With HSE06 on r²SCAN geometries, we obtain for an O atom (bonded to 3 In; 3.52 Å from the defect) at interstitial H (charge -1; as H on metal; nearest metals In at 1.8 Å, In at 2.6 Å, In at 2.9 Å, In at 3.0 Å and In at 3.1 Å) in amorphous In-Ga-Zn-O (In:Ga:Zn = 10:1:1) (remark: such values missed their lab check; a learned potential made the glass; the structure isn't a minimum in HSE06; usually not the lowest form at this charge) a ¹⁷O quadrupolar coupling constant C_Q of 4.41 MHz.
Calculations on an O atom (bonded to 3 Ga and 1 Zn; to 3 Ga without the defect; 2.39 Å from the defect) at an O vacancy (charge +2; the missing O was bonded to 2 Ga and 2 Zn; nearest metals Ga at 2.1 Å, Zn at 2.2 Å, Zn at 2.5 Å, Ga at 2.6 Å and Ga at 3.4 Å) in amorphous In-Ga-Zn-O (In:Ga:Zn = 1:2:1) with r²SCAN (remark: such values missed their lab check; a learned potential made the glass) yield a ¹⁷O quadrupolar coupling constant C_Q of -4.14 MHz and an electric-field-gradient (EFG) asymmetry η of 0.71.
With HSE06 on r²SCAN geometries, we obtain for an O atom (bonded to 4 Zn; 3.22 Å from the defect) at an O vacancy holding one H (charge -1; as H on metal; the missing O was bonded to 4 Zn; nearest metals Zn at 1.7 Å, Zn at 1.7 Å, Zn at 1.9 Å, Zn at 2.3 Å and Zn at 3.2 Å) in a-In-Zn-O (cation ratio In:Zn = 1:2) (remark: such values missed their lab check; a learned potential made the glass; it may ionize in a larger cell; metals trap two of the electrons, and in HSE06 such forms are almost never as stable as charge +1; the sign means little, as η is near 1) a ¹⁷O quadrupolar coupling constant C_Q of -1.17 MHz.
Calculations on an O atom (bonded to 3 Ga; 3.21 Å from the defect) at interstitial H (charge -1; as a hydroxyl; nearest metals Ga at 2.4 Å, Ga at 2.4 Å, Ga at 2.7 Å, Zn at 2.8 Å and Ga at 3.1 Å) in a-Ga-Zn-O (cation ratio Ga:Zn = 2:1) with r²SCAN (remark: such values missed their lab check; a learned potential made the glass; metals trap two of the electrons; includes a lasting rearrangement of the glass) yield a ¹⁷O quadrupolar coupling constant C_Q of 5.62 MHz and an electric-field-gradient (EFG) asymmetry η of 0.34.
With r²SCAN, we obtain for an O atom (bonded to 2 Ga; to 3 Ga without the defect; 2.60 Å from the defect) at an O vacancy holding two H (charge 0; as two H on metals; the missing O was bonded to 2 Ga and 1 Zn; nearest metals Ga at 1.8 Å, Ga at 2.4 Å, Zn at 2.6 Å, Ga at 3.0 Å and Ga at 3.6 Å) in amorphous In-Ga-Zn-O (In:Ga:Zn = 1:4:1) (remark: such values missed their lab check; a learned potential made the glass; includes a lasting rearrangement of the glass) a ¹⁷O quadrupolar coupling constant C_Q of -4.76 MHz and an electric-field-gradient (EFG) asymmetry η of 0.86.
With HSE06 on r²SCAN geometries, we obtain for an O atom (bonded to 1 In and 1 Ga at 1.80 to 2.07 Å) in a-In-Ga-O (cation ratio In:Ga = 3:1) (defect-free, quenched sample 8) (remark: such values missed their lab check; a learned potential made the glass) a ¹⁷O quadrupolar coupling constant C_Q of -6.10 MHz.
Calculations on an O atom (bonded to 3 Ga; 2.78 Å from the defect) at an O vacancy (charge 0; the missing O was bonded to 3 Ga; nearest metals Ga at 1.4 Å, Ga at 1.8 Å, Ga at 2.2 Å, Ga at 2.8 Å and Ga at 3.0 Å) in Ga₂O₃ in the amorphous state with r²SCAN (remark: such values missed their lab check; a learned potential made the glass) yield a ¹⁷O quadrupolar coupling constant C_Q of 5.06 MHz and an electric-field-gradient (EFG) asymmetry η of 0.32.
Calculations on an O atom (bonded to 1 Ga and 3 Zn; 3.32 Å from the defect) at interstitial H (charge +1; as a hydroxyl; nearest metals Ga at 2.4 Å, Zn at 2.4 Å, Zn at 2.5 Å, Ga at 2.6 Å and Zn at 2.7 Å) in a-Ga-Zn-O (cation ratio Ga:Zn = 1:5) with r²SCAN (remark: such values missed their lab check; a learned potential made the glass) yield a ¹⁷O quadrupolar coupling constant C_Q of 3.77 MHz and an electric-field-gradient (EFG) asymmetry η of 0.27.
With LAK on r²SCAN geometries, we obtain for an O atom (bonded to 2 In and 1 Zn; 2.96 Å from the defect) at interstitial H (charge -1; as H on metal; nearest metals In at 1.8 Å, Zn at 1.9 Å, In at 2.8 Å, Zn at 2.9 Å and In at 2.9 Å) in a-In-Zn-O (cation ratio In:Zn = 5:1) (remark: such values missed their lab check; a learned potential made the glass; usually not the lowest form at this charge) a ¹⁷O quadrupolar coupling constant C_Q of 4.61 MHz.
With HSE06 on r²SCAN geometries, we obtain for an O atom (bonded to 2 In and 2 Zn; 2.61 Å from the defect) at an O vacancy holding two H (charge +2; as one H on metal and a hydroxyl; the missing O was bonded to 3 In and 1 Zn; nearest metals In at 2.1 Å, In at 2.1 Å, Zn at 2.5 Å, In at 2.6 Å and Zn at 3.2 Å) in amorphous In-Ga-Zn-O (In:Ga:Zn = 2:1:3) (remark: such values missed their lab check; a learned potential made the glass) a ¹⁷O quadrupolar coupling constant C_Q of -3.31 MHz.
Calculations on an O atom (bonded to 2 In and 2 Zn at 1.93 to 2.20 Å) (the higher in coupling of 2 such) in a-In-Zn-O (cation ratio In:Zn = 1:1) (defect-free, quenched sample 7) with r²SCAN (remark: such values missed their lab check; a learned potential made the glass) yield a ¹⁷O quadrupolar coupling constant C_Q of 1.35 MHz and an electric-field-gradient (EFG) asymmetry η of 0.26.
With HSE06 on r²SCAN geometries, we obtain for an O atom (bonded to 1 In and 2 Ga; 2.93 Å from the defect) at an O vacancy holding one H (charge +1; as H on metal; the missing O was bonded to 1 In and 2 Ga; nearest metals Ga at 1.9 Å, Ga at 2.1 Å, In at 2.2 Å, Ga at 3.6 Å and Ga at 3.6 Å) in amorphous In-Ga oxide (In:Ga = 1:5) (remark: such values missed their lab check; a learned potential made the glass) a ¹⁷O quadrupolar coupling constant C_Q of 5.03 MHz.
With LAK on r²SCAN geometries, we obtain for an O atom (bonded to 3 In and 1 Zn; 3.84 Å from the defect) at an O vacancy holding one H (charge +1; as H on metal; the missing O was bonded to 1 Ga and 3 Zn; nearest metals Zn at 1.7 Å, Zn at 2.1 Å, Ga at 2.7 Å, Zn at 2.7 Å and Ga at 3.5 Å) in amorphous In-Ga-Zn-O (In:Ga:Zn = 1:3:6) (remark: such values missed their lab check; a learned potential made the glass) a ¹⁷O quadrupolar coupling constant C_Q of 4.28 MHz.
Calculations on an O atom (bonded to 4 Zn; 2.66 Å from the defect) at interstitial H (charge -1; as a hydroxyl; nearest metals Zn at 2.3 Å, Zn at 2.4 Å, Zn at 2.5 Å, Zn at 2.5 Å and Zn at 2.5 Å) in a-In-Zn-O (cation ratio In:Zn = 1:3) with HSE06 on r²SCAN geometries (remark: such values missed their lab check; a learned potential made the glass; it may ionize in a larger cell; metals trap two of the electrons, and in HSE06 such forms are almost never as stable as charge +1) yield a ¹⁷O quadrupolar coupling constant C_Q of 1.99 MHz.
Calculations on an O atom (bonded to 2 Ga and 1 Zn at 1.87 to 1.92 Å) in a-Ga-Zn-O (cation ratio Ga:Zn = 5:1) (defect-free, quenched sample 4) with HSE06 on r²SCAN geometries (remark: such values missed their lab check; a learned potential made the glass) yield a ¹⁷O quadrupolar coupling constant C_Q of 5.48 MHz.
With HSE06 on r²SCAN geometries, we obtain for an O atom (bonded to 3 In; 3.55 Å from the defect) at an O vacancy (charge +2; the missing O was bonded to 3 In and 1 Ga; nearest metals In at 2.3 Å, Ga at 2.4 Å, In at 2.5 Å, In at 3.2 Å and Ga at 3.5 Å) in a-In-Ga-O (cation ratio In:Ga = 2:1) (remark: such values missed their lab check; a learned potential made the glass) a ¹⁷O quadrupolar coupling constant C_Q of 5.81 MHz.